First-principles data

quartz (silica) (P3221), F_i defect, charge 0, spin 1/2, about C1 symmetry, nucleus: Si with 4 O at 1.59 to 1.62 Å, 3.63 Å from the atom with the most spin
functional: DFT-HSE06
remark: the isotropic part lacks core polarization
²⁹Si principal hyperfine coupling constant (smallest in magnitude): -5.91 MHz
middle principal silicon-29 HFC value by magnitude: -6.29 MHz
²⁹Si principal hyperfine coupling constant of largest magnitude: -10.7 MHz

amorphous indium-gallium oxide (1:1 In:Ga), O atom (bonded to 3 In and 1 Ga; 3.45 Å from the defect) at interstitial H (charge +1; as a hydroxyl; nearest metals Ga at 2.4 Å, In at 2.6 Å, Ga at 2.9 Å, In at 3.0 Å and In at 3.2 Å)
functional: DFT-r2SCAN
remark: such values missed their lab check; a learned potential made the glass
¹⁷O quadrupolar coupling constant C_Q: -2.31 MHz
electric field gradient asymmetry parameter: 0.60

a (111) superlattice of perovskite SrTiO3 and SrZrO3, 3 and 1 cation planes in turn, stress-free, space group P-1
functional: r2SCAN+rVV10
remark: not checked against measurements
O character of the VBM: 0.98
titanium character of the conduction-band-edge states: 0.86
zirconium character of the conduction-band-edge states: 0.06

wurtzite AlN with In on 33.3% of the cation sites, (0001) film at -2% biaxial strain, one quasi-random Al32In16N48 cell
functional: DFT-r2SCAN
remark: not checked against measurements
ε_⊥^S (static, E ⊥ c): 8.76
static dielectric constant parallel to c at constant strain, ε_∥^S: 10.12

orthorhombic In2IrBa (Cmcm), r2SCAN-relaxed structure, a < c < b
functional: DFT-r2SCAN
ballistic conductance per unit area across the (111) plane: 0.392 ×10¹⁵ S/m²

gas-phase reaction MgH2 + NH3 → MgH(NH2) + H2
functional: ωB97M-V//PBE0-D3(BJ)
remark: not checked against measurements
enthalpy of reaction at 298 K: -44.5 kJ/mol
reaction free energy at 298 K and 1 bar: -43 kJ/mol
reaction free energy at 500 K and 1 bar: -43 kJ/mol
reaction free energy at 700 K and 1 bar: -44 kJ/mol

clean Si(001)-2x1, reaction Te (adatom) + Si (top layer) → Te (top layer) + Si (adatom) (incorporation of an adatom), 2.36 nm² supercell
functional: rev-vdW-DF2//r2SCAN+rVV10
remark: not checked against measurements
energy change on incorporation (negative if favorable): 0.32 eV

transition state of the gas-phase reaction Hf(CH3)2Cp2 + Si(OH)(NH2)3 → Hf(OSi(NH2)3)(CH3)Cp2 + CH4, singlet path; second reactant: a molecular model of a silanol on nitride; surface modeled: silicon nitride
functional: ωB97X-D3(BJ)
forming H–C bond length: 1.51 Å
H–C Mayer bond order (forming bond): 0.34

Cu2O(100) with 5.6 bridging OH per nm² (a model of copper's native oxide), reaction O-H* + Mo(cht)(CO)3 → O-Mo(CO)3(cht·H)* (Mo(cht)(CO)3 = tricarbonyl(cycloheptatriene)molybdenum), 1.43 nm² cell, gas at 10 Pa
functional: transition-state theory on rev-vdW-DF2//r2SCAN+rVV10
remark: this method missed its lab check on sticking probabilities; a higher saddle may lie on the way; with estimated vibrations
Arrhenius activation energy of the surface reaction starting from the adsorbed state at 250 °C: 0.70 eV
base-10 logarithm of the unimolecular rate constant from the adsorbed state in s⁻¹ at 250 °C: 5.0
log10 of the backward rate constant (s⁻¹) at 250 °C: 9.3
log10 of the gross forward rate per site in s⁻¹ at 250 °C, not corrected for the reverse reaction: -2.5

a stack of α-In2Se3-type Ga2Se3 (fourfold side down), α-In2Se3-type Ga2Se3 (fourfold side up) and α-In2Se3-type Ga2Se3 (fourfold side down) (bottom to top) in AbBcA BaCcB CaAbC stacking, sites lettered from the bottom, anions in capitals
functional: HSE06 on r2SCAN+rVV10 geometries
remark: not checked against measurements
computed electronic band gap: 1.59 eV

junction with 2 atomic layers of NaCl-type TiN(001) sandwiched between bcc W(110) electrodes, bottom-to-top order, 15:12:15 commensurate interface supercell (surface cells per layer), max. strain 2.2%, layer-to-layer twist of close-packed rows 8°, then 8°
functional: LAK + Landauer transport
remark: the same calculation in r2SCAN missed its lab check on sharp joins of pure metals; an idealized interface
specific resistance: 2.45 fΩ m²
1 − T̄ (T̄ = mean electron transmission probability): 63.0 %
Landauer conductance per unit area: 0.2572 ×10¹⁵ S/m²

MnP-type nickel monosilicide, r2SCAN-relaxed structure, b < a < c
functional: HSE06 + Boltzmann transport with a constant relaxation time
remark: the same calculation in r2SCAN missed its lab check on Hall coefficients for a constant mean free path
low-field ordinary Hall constant at 295 K for a field applied along the a direction (positive if hole-like): 0.696 ×10⁻¹⁰ m³/C
low-field Hall coefficient R_0 for H ∥ b at T = 295 K: -3.02 ×10⁻¹⁰ m³/C
normal Hall coefficient at 295 K in a weak magnetic field parallel to c (negative for n-type conduction): 0.857 ×10⁻¹⁰ m³/C
low-field ordinary Hall constant at 295 K, averaged over field directions (positive if hole-like): -0.488 ×10⁻¹⁰ m³/C

Si27C18O45H54 supercell representing low-k OSG (SiCOH) with 2 terminal methyls per 3 Si, one CO2 molecule, at the minimum-energy site of one simulation cell, centre 2.52 Å from the closest atom of the guest-free glass, closest contact O···H = 2.55 Å
functional: r2SCAN on r2SCAN+rVV10 geometries
remark: not checked against measurements; the glass is a bond-switching model
solution energy (relative to the free gas, negative if bound): -0.08 eV

reaction Ru(cyclo[C(C(CH3)2)CHCHC(CH3)CHCH])* → Ru* + cyclo[C(C(CH3)2)CHCHC(CH3)CHCH]* on Ru(10-11)
functional: harmonic transition-state theory on optB88-vdW//rev-vdW-DF2
remark: the same calculation in rev-vdW-DF2 missed its lab check on barriers
log₁₀ of the forward rate constant k_f (s⁻¹) at 200 °C: -0.6
log₁₀ of the forward rate constant k_f (s⁻¹) at 300 °C: 1.6
log₁₀ of the forward rate constant k_f (s⁻¹) at 400 °C: 3.2
log₁₀(k_−1/s⁻¹), reverse step, per site with θ = 1 for each reacting adsorbate, T = 300 °C: -0.2

Si-alloyed polar Pca2₁ ZrO2 with Si on 6.25% of cation sites, on a (001) polar-phase template at -2% epitaxial strain, in its own energetically favored orientation, one Zr30Si2O64 quasirandom configuration
functional: DFT (LDA)
remark: not checked against measurements
energy relative to the polar o-phase (Pca2_1) film: 0.7 meV per formula unit

a-TiO2 with a surface OH coverage of 4.1 per nm², reaction O-[C6H11]* + MoCl5 → O-MoCl4* + [C6H11]Cl at a full inhibitor layer of 3-hexyne (bound by hexyne + H* → C6H11*; 2.7 per nm²), less one molecule per cell,, surface cell area 1.46 nm²
functional: r2SCAN+rVV10
remark: not checked against measurements; an unconfirmed saddle; one patch of a glass that a learned potential made
apparent barrier (transition state vs. separated reactants): 0.01 eV
reaction barrier from the adsorbed state: 1.46 eV

CH3CH adsorbed on Co/Si-terminated CoSi2(110)
functional: optB88-vdW//rev-vdW-DF2
remark: the same calculation in rev-vdW-DF2 missed its lab check
formation energy with CH4(g) and H2(g) as reference states: 0.93 eV

fluorinated bixbyite In2O3(111) with 3.4 F/nm², ligand transfer F* + HI → I* + HF, which hands I to a top In atom (originally bonded to 3 O and 3 F), 1.78 nm² supercell
functional: HSE06-D3(BJ)//r2SCAN+rVV10
remark: not checked against measurements
E_ads before reaction (negative = bound): -0.36 eV
ΔE_r from isolated reactants to desorbed products: -0.97 eV
energy of the adsorbed product state with respect to the separated reactants: -2.00 eV
E_des of the gaseous product: 1.03 eV

RuCp2 adsorbed on hydroxylated monoclinic HfO2(-111), with 2.3 terminal OH, 2.3 bridging OH and 2.3 H2O per nm², molecularly adsorbed at 0.76 per nm²
functional: rev-vdW-DF2//r2SCAN+rVV10
remark: not checked against measurements
electronic adsorption energy ΔE_ads, exothermic negative: -0.60 eV

ZrO2 in the tetragonal P42/nmc structure with Y replacing 12.5% of the cations and F replacing 6.25% of the anions, σ = 0, single SQS configuration, Zr28Y4O60F4
functional: r2SCAN+rVV10
effective number of nearest neighbors of Y: 7.5
mean bond length around Y: 2.288 Å
effective number of nearest neighbors of Zr: 6.5
mean bond length around Zr: 2.150 Å
effective number of nearest neighbors of O: 3.3
mean bond length around O: 2.161 Å

an O vacancy near the interface of amorphous SiO2 on amorphous InGaZnO4, 2.2 Å into the amorphous InGaZnO4 from interface 2
functional: HISS
remark: one site in one model; shallow levels aren't counted; the defect moves or rebonds away from this site; a lower structure may be missing
q(E_F = E_VBM), a-InGaZnO4: 2 e
stable defect charge for the Fermi level at the bottom of the conduction band of amorphous InGaZnO4: 0.00 e

orthorhombic molybdenum mononitride (Pnma), Ni hopping between interstitial positions, lattice constants b < c < a
functional: HSE06 on r2SCAN geometries
remark: not checked against measurements; the perfect host can distort, which makes this less sure; a hybrid on so coarse a k-mesh is unreliable in a metal
energy barrier for migration parallel to [010]: 2.40 eV

second transition state in the aqueous cleavage of the Si-O bond of Si(CH2NH2)(OH)2-OSiH3 (a cluster model of a low-k film or a silane's monolayer) by acid hydrolysis with H3O⁺, 3 further explicit waters, etchant at 1 mol/L, associative path; at this point: Si-O breaks and H transfer
functional: ωB97M-V/SMD//B3LYP-D4
Wiberg index of the scissile Si–O bond to the leaving group: 0.40
partial charge on the central Si from IAO population analysis: 1.79 e
IAO partial charge of the leaving oxygen atom: -0.92 e

bare Pt(111) slab, one impact of a neutral 6.8 eV Xe atom, target at 0 K, bombarded at 45° to the normal, line of incidence 1.37 and 0.74 Å from two Pt atoms in the top surface plane, depth zero at the highest host atom, negative on the vacuum side
functional: r2SCAN molecular dynamics
remark: one trajectory, not a mean
instantaneous projectile kinetic energy (t = 113.1 fs): 3.69 eV
instantaneous projectile kinetic energy (t = 136.5 fs): 3.50 eV
instantaneous projectile kinetic energy (t = 191 fs): 4.17 eV
instantaneous projectile kinetic energy (t = 243.1 fs): 4.24 eV
instantaneous projectile kinetic energy (t = 295.3 fs): 4.20 eV
instantaneous projectile kinetic energy (t = 347.7 fs): 4.16 eV

the gas-phase dissociative ionization e⁻ + Ga(Me-amd) → Ga⁺ + Me-amd + 2 e⁻, Me-amd: N,N'-dimethylacetamidinato
functional: CCSD(T)//ωB97X-D3(BJ)
remark: not checked against measurements
0 K thermochemical threshold energy: 9.68 eV

gas-phase dissociative ionization e⁻ + SnMe3(CF3) → SnMe3 + CF3⁺ + 2 e⁻
functional: PBE0-D3(BJ)//ωB97X-D3(BJ)
remark: not checked against measurements
0 K thermochemical threshold energy: 11.97 eV

N at the grain boundary of a Σ5 (001) twist bicrystal of fcc Rh, 1.38 solute atoms/nm²
functional: DFT-r2SCAN
remark: this method missed its lab check
strongest-binding-site segregation energy, relative to the most stable site in bulk Rh (negative if bound): -0.83 eV

hydroxylated α-Al2O3(0001) (15.3 bridging OH/nm²), band of the bend of OH bonded to two Al (the highest in wavenumber of 3 such; one mode per cell) at the reacting site before the step O-H* + SiCl4 → O-SiCl3* + HCl, 1.4 nm² surface cell
functional: rev-vdW-DF2
remark: not checked against measurements
IR band intensity per simulation cell (electric field along the surface normal): 2.3 km/mol

clean AlN(11-20) slab, reaction GaCH3(g) → GaCH3* (adsorption of a growth species), cell area 1.07 nm²
functional: r2SCAN+rVV10
remark: its k-points omit Γ, so the gap may be too wide
computed gap of the thin slab with its surface states (before adsorption): 4.03 eV
computed gap of the thin slab with its surface states (with the molecule adsorbed): 3.11 eV

gas-phase dissociative electron attachment e⁻ + WO(NMe2) → W(NMe2) + O⁻
functional: PBE0-D3(BJ)//ωB97X-D3(BJ)
remark: not checked against measurements
0 K thermochemical threshold energy: 6.01 eV

gaseous SiH2(iPr)⁻, singlet, anion of: dihydrido(isopropyl)silicon
functional: ωB97X-D3(BJ)
Hirshfeld atomic charge of Si: -0.32 e
q_Hirshfeld of each terminal H on the central Si: -0.16 e
sum of Hirshfeld atomic charges over the isopropyl group: -0.36 e

gas-phase electron-impact dissociative ionization e + Al(CF3)Cl → Al(CF3)⁺ + Cl + 2e
functional: ωB97M-V//ωB97X-D3(BJ)
remark: not checked against measurements
0 K thermochemical threshold energy: 11.89 eV